Task: estimate the r2SCAN meta-GGA result for ZrSnGe2O8 [P-1] (remark: doubtful).
Answer: hole mass (harmonic mean over directions) 2.713 m_e

Q: What does r2SCAN+D3(BJ) give for In3GaAlSb5 [Pm] (remark: doubtful: the gap is so narrow that the bands may be inverted)?
A: The hole mass (harmonic mean over directions) is 0.053 m_e.

Q: What does DFT (PBEsol) give for Ga4Al2P3Sb2As [Cm]?
A: The hole mass (harmonic mean over directions) is 0.140 m_e.

Task: estimate the DFT (PBEsol) result for KCuS2 [Cmcm] (remark: doubtful).
Answer: hole mass (harmonic mean over directions) 1.557 m_e

Task: estimate the DFT (PBE) result for Sn3S4Se2 [C2/m] (remark: doubtful).
Answer: hole mass (harmonic mean over directions) 0.600 m_e

Task: estimate the DFT (PBE) result for Li4Ge4TaNb3O20 [Pm].
Answer: hole mass (harmonic mean over directions) 2.563 m_e and energy of mixing from LiGeNbO5 and LiGeTaO5 in the Pnma structure 0.494 meV/atom

Task: estimate the r2SCAN+D3(BJ) result for Sb2Ge3O9 [P6_3/m].
Answer: hole mass (harmonic mean over directions) 1.522 m_e

Q: What does r2SCAN meta-GGA give for an ultrathin sheet of HfSSe [Cm] (2 monolayers)?
A: The hole mass (harmonic mean over directions) is 0.218 m_e.

Task: estimate the DFT (PBE) result for HfZrSn2O8 [P-1].
Answer: hole mass (harmonic mean over directions) 1.847 m_e and energy of mixing from HfZr3O8 and HfSn3O8 in the C2/m structure 21.43 meV/atom

Task: estimate the r2SCAN meta-GGA result for an ultrathin sheet of Mo4S6TeSe (remark: doubtful).
Answer: hole mass (harmonic mean over directions) 3.308 m_e

Task: estimate the RPBE+D3 result for an ultrathin sheet of Sb4SeTe5 [P2/m] (2 monolayers) (remark: doubtful).
Answer: hole mass (harmonic mean over directions) 0.377 m_e

Q: What does DFT (PBEsol) give for Na4MoWO8 [F-43m]?
A: The hole mass (harmonic mean over directions) is 4.629 m_e.

Task: estimate the rSCAN result for Ti4PdPt3Sn2Si2 [Cmm2].
Answer: hole mass (harmonic mean over directions) 0.773 m_e and energy of mixing from Ti4PdPt3Sn4 and Ti4PdPt3Si4 in the P-43m structure 25.42 meV/atom

Task: estimate the DFT (PBEsol) result for Li4TaBiNbVO12 [R3].
Answer: hole mass (harmonic mean over directions) 2.040 m_e, shear modulus (Hill average) 63.48 GPa, Young's modulus (Hill average) 160.1 GPa, elastic constant C11 195.8 GPa, elastic constant C12 59.33 GPa and elastic constant C13 66.94 GPa

Q: What does LDA+U give for BaSrZrTiO6 [Pmm2] (remark: doubtful)?
A: The hole mass (harmonic mean over directions) is 1.240 m_e.

Task: estimate the PBEsol+D3(BJ) result for AlInB6N8 [Cm] (remark: doubtful).
Answer: hole mass (harmonic mean over directions) 0.858 m_e

Task: estimate the DFT (PBE) result for YSc2In3AlGaN8 [Cm] (remark: doubtful).
Answer: hole mass (harmonic mean over directions) 0.634 m_e

Q: What does DFT (PBEsol) give for BaSr3Sn4O12 [Pmm2] (remark: doubtful)?
A: The hole mass (harmonic mean over directions) is 1.633 m_e.

Task: estimate the DFT (PBE) result for NaAgP4Bi2Se12 [P1] (remark: doubtful).
Answer: hole mass (harmonic mean over directions) 3.004 m_e

Q: What does DFT (PBE) give for Ge2ZrTiO6 [I4mm]?
A: The hole mass (harmonic mean over directions) is 0.734 m_e.

Q: What does DFT-LDA give for Al2InGa9Se12 [P31m]?
A: The hole mass (harmonic mean over directions) is 0.214 m_e.

Q: What does WC give for BaSrF4 [R-3m] (remark: doubtful)?
A: The hole mass (harmonic mean over directions) is 4.230 m_e.

Q: What does rev-vdW-DF2 give for an ultrathin sheet of ZnPS3 [C2/m] (2 monolayers)?
A: The hole mass (harmonic mean over directions) is 0.486 m_e.

Q: What does DFT (PBEsol) give for Mg6TeSeO12 [R-3] (remark: doubtful)?
A: The hole mass (harmonic mean over directions) is 4.446 m_e.